First-principles data

Within r²SCAN, orthorhombic Zr3SnO in Cmcm is found to have a ħω_p (intraband, unscreened) of 3.17 eV, a minimum principal-axis bare plasma energy ħω_p,min of 2.45 eV, a lowest bulk plasmon energy of 16.40 eV, an absorptance averaged over the solar spectrum in the opaque limit of 45 %, a visible light transmission (VLT) through a 10 nm film of 25 % and a hyperbolic bandwidth of 0.00 eV.
triclinic Ag2Au5Ge2 in P-1 was studied in r²SCAN, where its interband contribution to ε2 at 0.5 eV equals 91, its interband contribution to ε2 at 0.75 eV equals 75, its interband contribution to ε2 at 1 eV equals 64, its interband contribution to ε2 at 1.25 eV equals 46, its interband contribution to ε2 at 1.5 eV equals 35 and its interband contribution to ε2 at 2 eV equals 22.
tetragonal Ba2CaPd4Ge3 in P-4m2 was studied in r²SCAN, where its C11 equals 109 GPa, its C12 equals 46.0 GPa, its C13 equals 59.2 GPa, its C33 equals 95.3 GPa, its C44 equals 24.1 GPa and its C66 equals 21.6 GPa.
Within r²SCAN, monoclinic La3Co4Zn2 in C2/m is found to have a La-5d N(EF) per eV per La atom of 0.76, a La-4f N(EF) per eV per La atom of 0.084, a Co-3d N(EF) per eV per Co atom of 0.54 and a Zn-3d N(EF) per eV per Zn atom of 0.011.
Within r²SCAN+rVV10, orthorhombic La3N2I3 in Cmcm is found to have an average net Bader charge per La atom of 1.84 e, an average net Bader charge per N atom of -1.69 e and an average net Bader charge per I atom of -0.71 e.
TbPdGa2 in Cmcm was studied in r²SCAN, where its interband contribution to ε2 at 0.5 eV equals 32, its interband contribution to ε2 at 0.75 eV equals 28, its interband contribution to ε2 at 1 eV equals 34, its interband contribution to ε2 at 1.25 eV equals 31, its interband contribution to ε2 at 1.5 eV equals 24 and its interband contribution to ε2 at 2 eV equals 17.
Within r²SCAN+rVV10, triclinic C10H16Cl2N4O3 in P-1 is found to have a formation energy of -0.28 eV/atom.
Within r²SCAN, tetragonal Sr2Pt4ZnGa3 in P-4m2 is found to have a magnitude of the Zn quadrupole coupling constant of 7.81 MHz and a max. NQR freq. (Zn) of 2.34 MHz.
tetragonal LaCeMo2O8 in I-4 was studied in r²SCAN+U, where its net magnetization equals 0.25 μB/atom.
Zr2GaSb in P21/m was studied in r²SCAN, where its real relative permittivity (n² − k²) at 633 nm equals 2.0 and its dielectric loss factor ε″ at 633 nm wavelength equals 19.
tetragonal Y5Al2Ge in I4/mcm was studied in r²SCAN, where its product of resistivity and electron mean free path along the least favourable axis equals 47.6 ×10⁻¹⁶ Ω m² and its current spin polarization equals 9 %.
Within HSE, orthorhombic Pd2Se3 in Pmmn is found to have a theoretical band gap of 0.89 eV.
Within r²SCAN+U+rVV10 shifted to the HSE06 gap, monoclinic Rb2CrSnCl6 in C2/m is found to have a theoretical onset energy in excess of the band gap Eg of 0.13 eV, a photon energy hν at the 10 per micron onset of direct absorption of 3.79 eV, a direct contribution to the absorption coefficient at 589 nm of 0.00 per μm and a theoretical maximum power conversion efficiency of a 0.5 μm thick solar cell from direct absorption of 8.0 %.
orthorhombic Y3AuSe2 in Immm was studied in r²SCAN+rVV10, where its formation energy equals -1.66 eV/atom.
cubic HfTiFeCo in F-43m was studied in r²SCAN, where its unscreened plasma frequency equals 4.42 eV, its rms electron group velocity at EF equals 5.37 ×10⁵ m/s, its product of resistivity and mean free path equals 13.8 ×10⁻¹⁶ Ω m² and its current spin polarization equals 78 %.
Within r²SCAN, tetragonal HfZrRh6 in P4/mmm is found to have an average QTAIM atomic volume of Hf of 11.7 Å³, an average QTAIM atomic volume of Zr of 11.7 Å³ and an average QTAIM atomic volume of Rh of 16.2 Å³.